Y3O4Br (Cmcm) | r²SCAN | depth of the self-trapped electron's level: 1.09 eV | electron self-trapping energy: 0.15 eV | depth of the level of an electron self-trapped on Y: 1.09 eV
Li6Er(BO3)3 (P2_1/c, #14) | r²SCAN | depth of the self-trapped electron's level: 3.54 eV | electron self-trapping energy: 0.86 eV
geikielite (MgTiO3) (R-3) | r²SCAN | depth of the self-trapped electron's level: 1.65 eV | electron self-trapping energy: 0.68 eV
Mg$_3$TeO$_6$ (#148) | r²SCAN+rVV10 | depth of the self-trapped electron's level: 2.00 eV | electron self-trapping energy: 0.40 eV | self-trapping energy of an electron on a metal or metalloid: 0.40 eV
zircon ThGeO$_4$ | r²SCAN | depth of the self-trapped electron's level: 2.33 eV | electron self-trapping energy: 0.36 eV | self-trapping energy of an electron on a metal or metalloid: 0.36 eV
SrSiTeO6 (P312) | r²SCAN | depth of the self-trapped electron's level: 2.25 eV | electron self-trapping energy: 0.71 eV
double perovskite WMgCa$_2$O$_6$ | r²SCAN | depth of the self-trapped electron's level: 1.53 eV | electron self-trapping energy: 0.54 eV
Bi$_2$O$_5$S (#7) | r²SCAN+rVV10 | depth of the self-trapped electron's level: 2.59 eV | electron self-trapping energy: 0.79 eV | self-trapping energy of an electron on a metal or metalloid: 0.79 eV
SrTi2O5 (Cmcm) | r²SCAN | depth of the self-trapped electron's level: 0.75 eV | electron self-trapping energy: 0.22 eV | depth of the level of an electron self-trapped on Ti: 0.75 eV
AlTaO4 (Pbcn) | r²SCAN | depth of the self-trapped electron's level: 0.91 eV | electron self-trapping energy: 0.25 eV | self-trapping energy of an electron on a metal or metalloid: 0.25 eV
Sn$_4$TiHf$_3$O$_{12}$ (#6) | r²SCAN | depth of the self-trapped electron's level: 1.54 eV | electron self-trapping energy: 0.73 eV | self-trapping energy of an electron on a metal or metalloid: 0.73 eV
foordite (Nb$_2$SnO$_6$) | r²SCAN | depth of the self-trapped electron's level: 0.92 eV | electron self-trapping energy: 0.18 eV | depth of the level of an electron self-trapped on Nb: 0.92 eV
NbO$_5$P (#85) | r²SCAN | depth of the self-trapped electron's level: 1.46 eV | electron self-trapping energy: 0.64 eV | depth of the level of an electron self-trapped on Nb: 1.46 eV
ReLa$_2$O$_5$ (#87) | r²SCAN+rVV10 | depth of the self-trapped electron's level: 1.23 eV | electron self-trapping energy: 0.55 eV | depth of the level of an electron self-trapped on Re: 1.23 eV
α-WSnO$_4$ | r²SCAN | depth of the self-trapped electron's level: 1.11 eV | electron self-trapping energy: 0.24 eV
SnZr$_3$O$_8$ (#215) | r²SCAN | depth of the self-trapped electron's level: 1.26 eV | electron self-trapping energy: 0.48 eV | self-trapping energy of an electron on a metal or metalloid: 0.48 eV